DFT results

formula & system & theory & remark & result \\
\hline
amorphous Ga2O3 & O atom (bonded to 3 Ga; 3.24 Å from the defect) at an O vacancy (charge +2; the missing O was bonded to 3 Ga; nearest metals Ga at 2.4 Å, Ga at 2.7 Å, Ga at 2.8 Å, Ga at 3.0 Å and Ga at 3.0 Å) & HSE06 on r2SCAN geometries & such values missed their lab check; a learned potential made the glass & oxygen-17 quadrupolar coupling C_Q 6.86 MHz \\
amorphous In-Ga-Zn-O (In:Ga:Zn = 2:3:1) & O atom (bonded to 3 In and 1 Ga; to 2 In and 1 Ga without the defect; 3.34 Å from the defect) at interstitial H (charge -1; as a hydroxyl; nearest metals Ga at 2.3 Å, In at 2.8 Å, In at 2.8 Å, In at 2.9 Å and Ga at 2.9 Å) & LAK on r2SCAN geometries & such values missed their lab check; a learned potential made the glass; metals trap two of the electrons, and in HSE06 such forms are almost never as stable as charge +1; includes a lasting rearrangement of the glass & oxygen-17 quadrupolar coupling C_Q 1.98 MHz \\
non-crystalline Ga-Zn oxide of metal composition Ga:Zn = 1:1 & O atom (bonded to 3 Ga; 2.97 Å from the defect) at an O vacancy holding one H (charge +1; as H on metal; the missing O was bonded to 1 Ga and 2 Zn; nearest metals Zn at 1.6 Å, Zn at 1.9 Å, Ga at 2.8 Å, Ga at 3.2 Å and Ga at 3.4 Å) & HSE06 on r2SCAN geometries & such values missed their lab check; a learned potential made the glass; includes a lasting rearrangement of the glass & oxygen-17 quadrupolar coupling C_Q 4.96 MHz \\
amorphous In-Ga oxide (In:Ga = 2:1) & O atom (bonded to 1 In and 3 Ga; to 1 In and 2 Ga without the defect; 1.59 Å from the defect) at an O vacancy (charge +2; the missing O was bonded to 2 In and 2 Ga; nearest metals In at 1.8 Å, Ga at 2.1 Å, In at 2.2 Å, Ga at 2.6 Å and Ga at 3.4 Å) & HSE06 on r2SCAN geometries & such values missed their lab check; a learned potential made the glass; includes a lasting rearrangement of the glass; the sign means little, as η is near 1 & oxygen-17 quadrupolar coupling C_Q 3.95 MHz \\
amorphous In-Ga-Zn-O (In:Ga:Zn = 1:4:1) & O atom (bonded to 1 In, 1 Ga and 1 Zn; 3.28 Å from the defect) at interstitial H (charge -1; as a hydroxyl; nearest metals Ga at 2.3 Å, Zn at 2.6 Å, Ga at 2.6 Å, In at 2.8 Å and Zn at 2.9 Å) & r2SCAN meta-GGA & such values missed their lab check; a learned potential made the glass; metals trap two of the electrons, and in HSE06 such forms are almost never as stable as charge +1; includes a lasting rearrangement of the glass & oxygen-17 quadrupolar coupling C_Q 5.50 MHz; η (EFG) 0.19 \\
amorphous In-Ga oxide (In:Ga = 1:5) & O atom (bonded to 1 In and 2 Ga; 2.77 Å from the defect) at an O vacancy holding one H (charge -1; as H on metal; the missing O was bonded to 3 Ga; nearest metals Ga at 1.9 Å, Ga at 2.1 Å, Ga at 2.2 Å, Ga at 3.2 Å and Ga at 3.3 Å) & r2SCAN meta-GGA & such values missed their lab check; a learned potential made the glass; metals trap two of the electrons, and in HSE06 such forms are almost never as stable as charge +1; the sign means little, as η is near 1 & oxygen-17 quadrupolar coupling C_Q 4.88 MHz; η (EFG) 0.99 \\
amorphous Ga-Zn oxide (Ga:Zn = 2:1) & O atom (bonded to 2 Ga and 1 Zn at 1.83 to 2.10 Å), defect-free, quenched sample 6 & r2SCAN meta-GGA & such values missed their lab check; a learned potential made the glass & oxygen-17 quadrupolar coupling C_Q 5.01 MHz; η (EFG) 0.74 \\
amorphous Ga-Zn oxide (Ga:Zn = 5:1) & O atom (bonded to 3 Ga and 1 Zn at 1.96 to 2.08 Å), defect-free, quenched sample 3 & HSE06 on r2SCAN geometries & such values missed their lab check; a learned potential made the glass & oxygen-17 quadrupolar coupling C_Q 1.95 MHz \\
amorphous In-Zn oxide (In:Zn = 1:2) & O atom (bonded to 1 In and 3 Zn at 1.97 to 2.15 Å), defect-free, quenched sample 5 & r2SCAN meta-GGA & such values missed their lab check; a learned potential made the glass & oxygen-17 quadrupolar coupling C_Q 2.05 MHz; η (EFG) 0.52 \\
amorphous In-Ga oxide (In:Ga = 1:2) & O atom (bonded to 1 In and 2 Ga at 1.86 to 2.09 Å) (the lower in coupling of 2 such), defect-free, quenched sample 8 & HSE06 on r2SCAN geometries & such values missed their lab check; a learned potential made the glass & oxygen-17 quadrupolar coupling C_Q 2.37 MHz \\
amorphous In-Ga-Zn-O (In:Ga:Zn = 2:1:3) & O atom (bonded to 1 In, 1 Ga and 1 Zn; 1.89 Å from the defect) at interstitial H (charge +1; as a hydroxyl; nearest metals Zn at 2.4 Å, Zn at 2.5 Å, Zn at 2.6 Å, Ga at 2.9 Å and Zn at 3.2 Å) & HSE06 on r2SCAN geometries & such values missed their lab check; a learned potential made the glass; includes a lasting rearrangement of the glass & oxygen-17 quadrupolar coupling C_Q -3.32 MHz \\
amorphous In-Ga-Zn-O (In:Ga:Zn = 3:2:1) & O atom (bonded to 1 In, 1 Ga and 1 Zn; 2.87 Å from the defect) at interstitial H (charge -1; as H on metal; nearest metals Zn at 1.7 Å, In at 1.8 Å, In at 2.6 Å, In at 3.3 Å and Ga at 3.7 Å) & r2SCAN meta-GGA & such values missed their lab check; a learned potential made the glass; usually not the lowest form at this charge & oxygen-17 quadrupolar coupling C_Q 4.99 MHz; η (EFG) 0.03 \\